When the (100) surface of LaCuNiGe2 in P4/nmm (6.3 Å film) is calculated with vdW-DF2, the workfunction is 4.14 eV.
We ran r2SCAN on the (101) surface of CaCu2La2O6 in I4/mmm (11.1 Å film) and found that its workfunction is 4.29 eV.
We ran SOGGA on the (001) surface of GaMg8 in I4/mmm (8.8 Å film) and found that its workfunction is 3.65 eV.
When the (11-20) surface of Hf2N4NbZr in P-6m2 (7.7 Å film) is calculated with r2SCAN, the workfunction is 4.05 eV.